{"formula": "polar orthorhombic (Pca21) Hf0.5Zr0.5O2 with uncompensated vacancies on 3.12% of the O sites", "case": "(001) film at -2% biaxial strain, one quasi-random Hf16Zr16O62 cell, uniform polarization reversal through the tetragonal structure", "xc": "r2SCAN", "remark": "not checked against measurements", "polarization switching barrier [meV per formula unit]": 63.8, "E_reversed − E_initial (dopants fixed in place) [meV per formula unit]": 0.8, "ferroelectric polarization Ps along c, half of the total reversal 2P_s [μC/cm2]": 59.9}